DFT results

- ZrPCl (P$\bar{4}$m2), under an applied pressure of 1 GPa: PBEsol hole mass (harmonic mean over directions) 0.866 m_e
- Y3Si6N11 (P4bm): mBJ hole mass (harmonic mean over directions) 1.711 m_e